{"formula": "RhInSr3O6", "sg": "R-3c", "xc": "r²SCAN", "density [g/cc]": 6.26, "decomposition energy ΔEd (compound minus competing phases) [meV per atom]": -56, "cohesion energy [eV/atom]": 5.13}
{"formula": "CuTaS3", "sg": "Pnma", "xc": "r²SCAN", "density [g/cc]": 5.68, "decomposition energy ΔEd (compound minus competing phases) [meV per atom]": -42, "cohesion energy [eV/atom]": 5.06}
{"formula": "ZrNaRbF6", "sg": "P3m1", "xc": "GGA-PBEsol", "density [g/cc]": 3.52}
{"formula": "TlIr2P2", "sg": "I4/mmm", "xc": "r²SCAN+rVV10", "density [g/cc]": 10.91, "cohesion energy [eV/atom]": 5.33, "density of states at the Fermi level [per eV per atom]": 0.18}